Simulation summary

Q: What does DFT (LDA) give for a neutral Ga interstitial in Ga2Sn2Bi (I4/mmm) (25-atom cell, from the pure elements) (remark: doubtful: it includes the strain energy of another functional's geometry)?
A: The E_f is -0.2 eV.

Q: What does r²SCAN+SOC give for a neutral Al-on-Pt antisite (4-fold site) in La2Pt3Al4Sn (P-4m2) (30-atom cell, from the pure elements) (remark: doubtful: it includes the strain energy of another functional's geometry)?
A: The E_f is 1.3 eV.

Q: What does DFT-HSE06 give for the neutral Fr_i defect in FrNiBr3 (P6_3/mmc) (vs. pure elements, 30 atoms/cell) (remark: doubtful: it includes the strain energy of another functional's geometry)?
A: The E_f is 1.4 eV.

Task: estimate the DFT-PBEsol result for the neutral Ir_Zn defect (site 2 of 2) in TaIrZn2 (I-4m2) (vs. pure elements, 32 atoms/cell).
Answer: E_f -0.4 eV

Q: What does DFT-PBEsol give for the neutral V_Ni defect (12-fold site) in Ni6Zn2C (P4/mmm) (vs. pure elements, 36 atoms/cell)?
A: The E_f is 1.6 eV.

Q: What does r²SCAN+SOC give for a neutral C interstitial in Si6C5Ge (C222) (72-atom cell, from the pure elements) (remark: doubtful: it includes the strain energy of another functional's geometry)?
A: The E_f is 4.2 eV.

Task: estimate the DFT-r2SCAN result for the neutral V_Hf defect in MgHf2Ga9 (P4/mmm) (vs. pure elements, 24 atoms/cell).
Answer: E_f 1.3 eV

Q: What does DFT-PBEsol give for the neutral Ag_i defect in Ag3GaBi3S8 (R-3m) (vs. pure elements, 30 atoms/cell)?
A: The E_f is -0.2 eV.

Q: What does MACE-MPA-0 (machine-learned potential) give for the neutral S_Ni defect in NiAsS (nickel arsenic sulfide) (P2_13) (vs. pure elements, 24 atoms/cell)?
A: The E_f is 1.9 eV.

Task: estimate the DFT (LDA) result for the neutral Ga_Al defect in InGa2AlAs4 (I-4) (vs. pure elements, 32 atoms/cell) (remark: doubtful: it includes the strain energy of another functional's geometry).
Answer: E_f 0.4 eV

Task: estimate the PET-OMAD-S (machine-learned potential) result for the neutral V_Zr defect (4-fold site) in Zr3Ge (P1) (Zr-rich limit, 32-atom supercell).
Answer: E_f 3.1 eV

Q: What does SevenNet-l3i5 (machine-learned potential) give for the neutral V_Ce defect in CePd2Ge2 (I4/mmm) (vs. pure elements, 25 atoms/cell)?
A: The E_f is 3.1 eV.

Task: estimate the DFT-PBEsol result for the neutral V_La defect in LuLaO2 (R-3m) (vs. pure elements, 28 atoms/cell).
Answer: E_f 1.3 eV

Task: estimate the SCAN+rVV10 result for the neutral Pt_Ag defect in PtAgF6 (R-3) (vs. pure elements, 32 atoms/cell) (remark: doubtful: it includes the strain energy of another functional's geometry).
Answer: E_f 1.1 eV

Q: What does mBEEF give for the neutral V_Cd defect (site 2 of 2) in Cd2HgS3 (P6_3mc) (vs. pure elements, 36 atoms/cell) (remark: doubtful: it includes the strain energy of another functional's geometry)?
A: The E_f is 4.3 eV.

Task: estimate the DFT-r2SCAN result for the neutral Li_i defect in Sn4S4Se3Te (Pm) (vs. pure elements, 24 atoms/cell) (remark: doubtful: it includes the strain energy of another functional's geometry).
Answer: E_f -1.9 eV

Task: estimate the PET-OMAD-S (machine-learned potential) result for the neutral Ta_Mo defect in Ta2Mo (P-3m1) (Ta-rich limit, 36-atom supercell).
Answer: E_f -0.1 eV

Q: What does r²SCAN+rVV10 give for a neutral Ta-on-Co antisite (next to 8 Co, 1 Nb and 3 W) in TaNbW2Co12 (P3m1) (48-atom cell, from the pure elements) (remark: doubtful: it includes the strain energy of another functional's geometry)?
A: The E_f is -0.1 eV.

Q: What does DFT-r2SCAN give for the neutral O_i defect in Hf5ZrN5 (C2/m) (vs. pure elements, 44 atoms/cell) (remark: doubtful)?
A: The E_f is -4.5 eV.

Task: estimate the MACE-MPA-0 (machine-learned potential) result for the neutral V_Ga defect in AgGaTe2 (silver gallium telluride) (R3m) (vs. pure elements, 28 atoms/cell).
Answer: E_f 0.8 eV

Q: What does DFT-PBEsol give for a neutral La-on-Sc antisite (site 2 of 2) in LaYSc6 (P-6m2) (24-atom cell, from the pure elements)?
A: The E_f is 0.1 eV.

Task: estimate the MACE-MPA-0 (machine-learned potential) result for the neutral V_Al defect in In2GaAlP4 (Pc) (vs. pure elements, 32 atoms/cell) (remark: doubtful: a label or description may not fit the structure that was computed).
Answer: E_f 3.2 eV

Task: estimate the DFT (LDA) result for a neutral Au-on-Ag antisite (6-fold site) in Ag3AuS2 (C2/c) (24-atom cell, from the pure elements) (remark: doubtful: it includes the strain energy of another functional's geometry).
Answer: E_f 0.1 eV

Task: estimate the MS-B86bl result for the neutral Vac_C defect (site 3 of 4) in Ti5V3C4 (Cm) (vs. pure elements, 36 atoms/cell) (remark: doubtful: it includes the strain energy of another functional's geometry).
Answer: E_f 2.4 eV